Computed values

Task: estimate the HSE06, with r²SCAN's spin-orbit correction result for Ga$_2$AlN$_3$ (space group Cmc2$_1$) (wavelength: 266, thickness: 1000, diameter: 30, bias: 2, gap: HSE06, bands: semilocal).
Answer: calculated band gap energy E$_g$ of the photodiode material 3.94 eV